Calculated properties

Crystal & Case & Theory & Remark & Result \\
\hline
Si-Si scission by NH₂O⁻(aq) (Si model cluster: SiH₂F-SiH₃) & 3 extra explicit H2O, [etchant] = 1 M, associative pathway & r²SCAN-D4/SMD//B3LYP-D4 & this method missed its lab check & ΔG‡ of TS4 (H transfer) measured from the separated reactants at 25 °C -15.1 kJ mol⁻¹; G_rel of the product complex (25 °C, reference: infinitely separated reactants) -134.8 kJ mol⁻¹ \\
the aqueous cleavage of the Si-N bond of Si(NH2)F2-N(SiH3)2 (a cluster model of silicon nitride) by two HF & 3 further explicit waters, etchant at 1 mol/L, its parts already together, associative path & ωB97M-V/C-PCM//B3LYP-D4 & this method missed its lab check & G_rel of the 4th TS (Si–N bond-breaking step, 25 °C, separated reactants as reference) -70.1 kJ mol⁻¹; G_rel of the product complex (25 °C, reference: infinitely separated reactants) -110.7 kJ mol⁻¹ \\
combined attack of H₃PO₄(aq) and H₃O⁺(aq) that cleaves the Si–N bond in silicon nitride modeled as the cluster Si(NH₂)F₂-N(SiH₃)₂ & explicit solvation by 3 extra waters, 1 molar etchant in preassociated form, associative channel & r²SCAN-D4/SMD//B3LYP-D4 & this method missed its lab check; in ωB97M-V/SMD it lies below a neighboring minimum, so is no barrier from that side & ΔG‡ of TS4 (H transfer) measured from the separated reactants at 25 °C -57.9 kJ mol⁻¹ \\
NH₂O⁻ attack in aqueous solution that breaks the Si–Si bond of SiH₂-Si on a (100)-type edge of a ten-atom silicon cage passivated with hydrogen & 3 extra explicit H2O, [etchant] = 1 M, associative pathway & r²SCAN-D4/SMD//B3LYP-D4 & this method missed its lab check & ΔG‡ of TS4 (H transfer) measured from the separated reactants at 25 °C 48.0 kJ mol⁻¹; G_rel of the product complex (25 °C, reference: infinitely separated reactants) -36.5 kJ mol⁻¹ \\
wet-etch step in which F⁻(aq) cleaves the Si-Si bond of SiF₃-Si(SiH₃)(GeH₃)₂ (cluster model of SiGe) & 3 extra explicit H2O, [etchant] = 1 M, associative pathway & r²SCAN-D4/SMD//B3LYP-D4 & this method missed its lab check; in ωB97M-V/SMD it lies below a neighboring minimum, so is no barrier from that side & ΔG‡ of TS4 (H transfer) measured from the separated reactants at 25 °C -13.5 kJ mol⁻¹ \\
aqueous Si-O scission with HF₂⁻ as the etching species (SiF₃-OSiH₃ cluster for SiO₂) & 2 extra explicit H2O, [etchant] = 1 M, associative pathway & DLPNO-CCSD(T)/CBS//B3LYP-D4 plus ωB97M-V/SMD solvation & this method missed its lab check & G_rel of the 4th TS (Si–O bond-breaking step, 25 °C, separated reactants as reference) -23.3 kJ mol⁻¹; G_rel of the product complex (25 °C, reference: infinitely separated reactants) -38.5 kJ mol⁻¹ \\
H₃PO₄-mediated Zr–O bond scission in the ZrO₂ model cluster ZrF₃-OZr(OH)₃ in water & 3 extra explicit H2O, [etchant] = 1 M, incoming ligand coordinates to the metal first & ωB97M-V/C-PCM//B3LYP-D4 & this method missed its lab check; includes the metal's uptake of water; the metal may hold too few waters; forms with a further bridge, which can be much lower, were left out & G_rel of the 4th TS (Zr–O bond-breaking step, 25 °C, separated reactants as reference) -136.6 kJ mol⁻¹; G_rel of the product complex (25 °C, reference: infinitely separated reactants) -122.5 kJ mol⁻¹ \\
cleavage of the Si–O bond in the Hf silicate model cluster Si(OH)₃-OHf(OH)₃ by aqueous H₃PO₄ & 3 extra explicit H2O, [etchant] = 1 M, associative pathway & ωB97M-V/SMD//B3LYP-D4 & this method missed its lab check; includes the metal's uptake of water; the metal may hold too few waters; forms with a further bridge, which can be much lower, were left out & G_rel of the 4th TS (Si–O bond-breaking step, 25 °C, separated reactants as reference) -2.7 kJ mol⁻¹ \\
the aqueous cleavage of the Si-N bond of Si(NH2)F2-N(SiH3)2 (a cluster model of silicon nitride) by H2PO4⁻ & 3 further explicit waters, etchant at 1 mol/L, associative path & r²SCAN-D4/SMD//B3LYP-D4 & this method missed its lab check; in ωB97M-V/SMD it lies below a neighboring minimum, so is no barrier from that side & ΔG‡ of TS4 (H transfer) measured from the separated reactants at 25 °C -43.8 kJ mol⁻¹ \\
cleavage of the Si–N bond of the silicon nitride cluster model SiF₃-NHSiH₃ by H₃PO₄ in aqueous solution & 4 extra explicit H2O, [etchant] = 1 M, associative pathway & r²SCAN-D4/SMD//B3LYP-D4 & this method missed its lab check; in ωB97M-V/SMD it lies below a neighboring minimum, so is no barrier from that side & ΔG‡ of TS4 (H transfer) measured from the separated reactants at 25 °C -40.9 kJ mol⁻¹ \\
the aqueous oxidation of the Cd-S bond of Cd(OH)(H2O)2-SH (a cluster model of CdS) by Br2 & 3 further explicit waters, etchant at 1 mol/L, multistep oxidation & r²SCAN-D4/SMD//B3LYP-D4 & this method missed its lab check; includes the metal's uptake of water; the metal may hold too few waters & Gibbs energy of the fourth transition state relative to the separated reactants (Cd-O forms and Cd-S breaks, 25 °C) -125.7 kJ/mol; G_rel of the product complex (25 °C, reference: infinitely separated reactants) -152.2 kJ mol⁻¹ \\
aqueous-phase Si–O bond cleavage of Si(NH₂)(OH)₂–OSiH₃ (silicon oxynitride cluster) by OH⁻ in the presence of N(CH₃)₄⁺ & explicit solvation by 3 extra waters, 1 molar etchant in preassociated form, associative channel & ωB97M-V/SMD//B3LYP-D4 & this method missed its lab check & G_rel of the 4th TS (Si–O bond-breaking step, 25 °C, separated reactants as reference) 27.7 kJ mol⁻¹; G_rel of the product complex (25 °C, reference: infinitely separated reactants) -14.8 kJ mol⁻¹ \\